2×1 reconstruction of Si(100) with one OH and one H coadsorbed on each dimer and OH at the same end of every dimer in a row, reaction O-H* + RuCp2 → O-Ru(C5H5)* + CpH (RuCp2 = bis(cyclopentadienyl)ruthenium), 1.18 nm² periodic slab model | r2SCAN+rVV10 | d_Ru-O (new bond, product state) 1.88 Å
aminated (001) surface of monoclinic HfO2 with bridging NH2 and OH densities of 3.8 and 3.8 nm⁻², respectively, reaction O-H* + Ru(EtCp)2 → O-Ru(EtCp)* + EtCpH (Ru(EtCp)2 = bis(ethylcyclopentadienyl)ruthenium), 1.06 nm² periodic slab model | r2SCAN+rVV10 (remark: the slab has a lower form) | d_Ru-O (new bond, product state) 2.09 Å
amorphous WO3 with 4.1 × 10¹⁴ OH/cm² (model of W native oxide), reaction Ru(chd)(CO)3 → Ru(chd)(CO)2* + CO (Ru(chd)(CO)3 = tricarbonyl(1,3-cyclohexadiene)ruthenium), 1.46 nm² periodic slab model | r2SCAN+rVV10 (remark: one patch of a glass that a learned potential made) | d_Ru-O (new bond, product state) 2.17 Å
low-cristobalite SiO2(101) carrying 4.9 single (non-geminal) silanols per nm², reaction O-H* + RuCp2 → O-Ru(C5H5)* + CpH (RuCp2 = bis(cyclopentadienyl)ruthenium), 1.63 nm² periodic slab model | r2SCAN+rVV10 | d_Ru-O (new bond, product state) 1.96 Å
model Ru native oxide: disordered RuO2 overlayer on Ru(0001), 3.8 OH per nm², reaction O-H* + Ru(EtCp)2 → O-Ru(EtCp)* + EtCpH (Ru(EtCp)2 = bis(ethylcyclopentadienyl)ruthenium), 1.57 nm² periodic slab model | r2SCAN+rVV10 (remark: one patch of a glass that a learned potential made) | d_Ru-O (new bond, product state) 1.85 Å